First-principles data

formula, system, theory, remark, result
*SiHF → *SiF + *H on the Si/Ti-terminated Ti5Si3(0001) facet, -, RPBE//rev-vdW-DF2, not checked against measurements; the program warned about an electronic state; its magnetic state may differ from rev-vdW-DF2's, "surface reaction energy ΔE, each adsorbate in its own cell -0.67 eV"
"vacancy-compensated Bi-doped Pca2₁ Hf0.5Zr0.5O2, Bi on 18.8% of cation sites and vacancies on 4.69% of O sites", "mechanically free, single SQS configuration Hf13Zr13Bi6O61, uniform polarization flip, spacer layers turn polar and polar layers turn into spacers", r2SCAN meta-GGA, the same calculation in r2SCAN+rVV10 missed its lab check; includes an atom's hop to another site; real films switch at far lower fields, "Ec (intrinsic, max. path slope, forward) 9.8 MV/cm; backward intrinsic coercive field (maximum-slope estimate from the switching path) 4.8 MV/cm"
bare Co(0001) slab, "reaction SiMe3(NMe2) → C5H14NSi* + H* (by C-H scission; SiMe3(NMe2) = (dimethylamino)trimethylsilane), surface cell area 0.84 nm²", r²SCAN+rVV10, this method missed its lab check on barriers, activation barrier from the adsorbed state 0.69 eV; transition-state energy relative to the separated reactants -0.39 eV
gas-phase dissociative electron attachment e⁻ + Nb(vinyl)F4 → Nb(vinyl)F3 + F⁻, -, r²SCAN-D4//ωB97X-D3(BJ), not checked against measurements, thermodynamic threshold energy at 0 K 2.17 eV
Si, "O at an interstitial site neighboring C at an interstitial site (O_i–C_i), charge +1, Cs symmetry, local vibrational mode: the 4th highest of 4", r2SCAN meta-GGA, -, ν_harm(¹⁸O) − ν_harm(¹⁶O) for isotopic substitution of the defect O -5.4 cm-1; isotopic shift Δν in the harmonic approximation (³⁰Si relative to ²⁸Si at a site 1.77 Å from the O of the defect) -8.3 cm-1
amorphous Al2O3 with 7.2 OH/nm², "PH3 adsorbed, surface cell area 1.11 nm²", r²SCAN+rVV10, includes a surface proton's move; one patch of a glass that a learned potential made; the slab has a lower form, nearest-neighbor distance from the molecule's P to surface Al 2.64 Å; sum of the Bader net atomic charges over the adsorbed molecule 0.04 e
bare Ru(0001), "Ti atom (bonded to 4 N, and to Ru of the surface) of intact adsorbed Ti(NMe2)4, coverage 0.99 per nm²", r²SCAN+rVV10, -, length of the shortest titanium–nitrogen bond 1.98 Å; distance from Ti to its farthest bonded N neighbor 2.07 Å; adsorbate–substrate bond distance d(Ti–Ru) 2.77 Å; height relative to the topmost heavy atom of the surface before adsorption 2.4 Å
amorphous indium gallium oxide with an atomic In:Ga ratio of 1:5, "O atom (bonded to 3 Ga; 3.92 Å from the defect) at interstitial H (charge +1; as a hydroxyl; nearest metals Ga at 2.4 Å, Ga at 2.5 Å, In at 2.7 Å, Ga at 2.8 Å and Ga at 3.0 Å)", r2SCAN meta-GGA, such values missed their lab check; a learned potential made the glass, electric quadrupole coupling constant C_Q of the O-17 nucleus 5.96 MHz; asymmetry parameter of the nuclear quadrupole interaction 0.53
the gas-phase dissociative electron attachment e⁻ + PtF → Pt + F⁻, -, CCSD(T)//ωB97X-D3(BJ), not checked against measurements; a ground state's spin is unsure, thermodynamic threshold energy at 0 K 0.11 eV
V_O in a-Ga-Zn-O (Ga:Zn = 2:1), model 2 (168 atoms/cell), r2SCAN meta-GGA, a learned potential made the glass; not checked against measurements, "mean relative energy of all O-site configurations, each locally relaxed only, vs. the lowest-energy structure found, charge +2 1.98 eV; standard deviation of the energy over all O sites at charge +2, each only locally relaxed 0.85 eV"
2 H added to a Ga vacancy near the interface of a-SiO2 deposited on a-InGaZnO4, "d_int = 2.6 Å (in a-InGaZnO4, from interface #1)", r2SCAN meta-GGA, one site in one model; shallow levels aren't counted; includes a wider rearrangement of the stack, "q(EF = E_VBM), a-InGaZnO4 1 e; stable charge state at the CBM of amorphous InGaZnO4 -1 e"
bare C54-TiSi2(001) surface relative to amorphous SiO2 (OH density 4.1 nm⁻²), "initial uptake of HfCl4 after the inhibitor acetylacetone (enol) (100 Pa; a full layer wherever it stays), p_precursor = 10 Pa", transition-state theory on r²SCAN+rVV10 (no better than guessing on published processes), "this method missed its lab check on sticking probabilities; first steps on ideal surfaces, not a film's selectivity; one patch of a glass that a learned potential made; the limits are for a further step that takes 1 s or no time; the slab has a lower form; this approach missed its lab check on selectivity; uptake on TiSi2(001) may be too high", lower limit of lg(r_TiSi2(001)/r_SiO2) at 150 °C -18.6; lower limit of lg(r_TiSi2(001)/r_SiO2) at 250 °C -18.4; lower limit of lg(r_TiSi2(001)/r_SiO2) at 350 °C -18.3; upper bound of the log10 uptake-rate ratio of TiSi2(001) to SiO2 at 150 °C -10.5; upper bound of the log10 uptake-rate ratio of TiSi2(001) to SiO2 at 250 °C -9.4; upper bound of the log10 uptake-rate ratio of TiSi2(001) to SiO2 at 350 °C -8.5
diffusion of the Si self-interstitial along the coincidence interface of tetragonal MoSi2(110) with bcc Ta(110), "3:7 coincidence cell, rotation angle 24.7°, Ta strained by 1.4% and -3.1%", DFT (PBEsol), the same calculation in r2SCAN missed its lab check; an idealized interface, segregation energy relative to the same defect in bulk MoSi2 (negative = favourable) -3.79 eV
gas-phase dissociation HfCl2(NMe2)⁺ → HfCl2 + NMe2⁺, -, ωB97M-V//ωB97X-D3(BJ), "not checked against measurements; a ground state's spin is unsure; the ion is taken intact, though it has a lower isomer", dissociation energy at 0 K 5.95 eV
normal-density amorphous SiO2 generated by bond switching, "one triplet O2 molecule, lowest-energy site in one cell, centered 3.25 Å from the nearest atom of the pristine glass, shortest O–O contact 3.19 Å", r²SCAN on r²SCAN+rVV10 geometries, not checked against measurements; the glass is a bond-switching model; the search can miss sites where the gas takes an electron or reacts, E(host + dissolved gas) − E(host) − E(free gas) -0.11 eV
monoclinic Ga2O3, "Mg atom occupying a Ga lattice site (Mg_Ga), q = 0, S = 1/2, 6-fold coordinated Ga site with a mean O–Ga distance of 2.00 Å, approximate C1 symmetry", PBEsol on HSE06 geometries, -, total gallium spin population -0.01 electrons; total magnesium spin population 0.00 electrons; total oxygen spin population 1.02 electrons